Simulation summary

CuFe2Cr3S8 (R3m) by DFT (r2SCAN) => net spin moment 0.00 Bohr magnetons per atom
NbNi2Be3 (R3m) by DFT (r2SCAN) => net spin moment 0.16 Bohr magnetons per atom
NiS (F-43m, No. 216) by DFT (r2SCAN) => net spin moment 0.00 Bohr magnetons per atom
HgLiRbCl4 (I-4, No. 82) by HSEsol => net spin moment 0.00 Bohr magnetons per atom
PdCrAs (P4/nmm, No. 129) by DFT (PBE) => net spin moment 1.01 Bohr magnetons per atom
Fe2O3 (P-1, No. 2) by r2SCAN+U => net spin moment 0.00 Bohr magnetons per atom; vs lab value: Fe2O3 (γ): saturation moment per atom 0.48 μB (0 K)
MoCr2AsO8 (Immm, No. 71) by DFT (r2SCAN) => net spin moment 0.00 Bohr magnetons per atom
MnTlCl4 (R-3, No. 148) by DFT (r2SCAN) => net spin moment 0.67 Bohr magnetons per atom
CoTa2 (Pnma, No. 62) by DFT (PBE) => net spin moment 0.00 Bohr magnetons per atom
PdMnTe2 (P-3m1, No. 164) by DFT (r2SCAN) => net spin moment 0.92 Bohr magnetons per atom
PdHgF4 (P21/c, No. 14) by DFT (r2SCAN) => net spin moment 0.00 Bohr magnetons per atom
AlTi6Ge (Amm2, No. 38) by DFT (r2SCAN) => net spin moment 0.00 Bohr magnetons per atom
CuSeS (P213, No. 198) by vdW-DF3-opt2 => net spin moment 0.00 Bohr magnetons per atom
SmMgIn (P-62m) by DFT (r2SCAN) (remark: 4f moments left out) => net spin moment 0.00 Bohr magnetons per atom
orthorhombic Ba2SiO4 (Pnma, No. 62) by hybrid DFT (HSE06) => net spin moment 0.00 Bohr magnetons per atom
Mn3Li4O8 (F222, No. 22) by DFT (r2SCAN) => net spin moment 0.00 Bohr magnetons per atom
Cu3IrH6 (R-3m, No. 166) by DFT (r2SCAN) => net spin moment 0.00 Bohr magnetons per atom
AlScSe3 (R3c, No. 161) by DFT (r2SCAN) => net spin moment 0.00 Bohr magnetons per atom
AuAgSe2 (C2/m, No. 12) by r2SCAN+rVV10 => net spin moment 0.00 Bohr magnetons per atom
As (I41/amd, No. 141) by DFT (PBE) => net spin moment 0.00 Bohr magnetons per atom
FeCsOS (Ima2, No. 46) by DFT (r2SCAN) => net spin moment 0.00 Bohr magnetons per atom
NiP (P63/mmc, No. 194) by DFT (PBE) => net spin moment 0.00 Bohr magnetons per atom
V2Sr2O7 (C2/m, No. 12) by DFT (r2SCAN) => net spin moment 0.00 Bohr magnetons per atom
TbCu4Au (F-43m) by DFT (PBE) (remark: 4f moments left out) => net spin moment 0.00 Bohr magnetons per atom